KCeSe4 [P4/nbm, #125]
functional: GGA-PBEsol
spin polarisation near the Fermi level: 62.77 %
largest spin moment on one atom: 0.733 μB

La2Cu4Ga3Sn [C222, #21], Au replacing Ga (5-fold site), substituted fraction x = 1/9
functional: r²SCAN
density of states within about 0.4 eV of the Fermi level: 0.476 states/eV per atom

TaVPd6 [P4/mmm, #123], Hf replacing Ta, substituted fraction x = 1/4
functional: r²SCAN
lattice constant a: 5.546 Å
lattice constant c: 3.918 Å
mean distance from the doped site to its 12 nearest neighbours: 2.801 Å
change in volume per atom: 0.215 %

Co2NiCuAl4 [Amm2, #38], neutral Al vacancy (site 2 of 2), 32 atoms per supercell, pure elements as reference
functional: r²SCAN
formation energy: 2.84 eV

HfTiS2Se2 [Pm]
functional: rev-vdW-DF2
formation energy: -1.41 eV/atom

BaBiO3 [P-1]
functional: vdW-DF2
density of states within about 0.4 eV of the Fermi level: 0.062 states/eV per atom

TiAgF6 [P-1], neutral Cu interstitial, 32-atom cell
functional: r²SCAN
largest shift of a host atom: 0.471 Å

CaLa2Cu4Si4 [Immm], neutral Cu-on-Si antisite (3-fold site), 33-atom cell
functional: r²SCAN
mean outward shift of the defect site's first shell of neighbours: 0.058 Å
largest shift of a host atom: 0.086 Å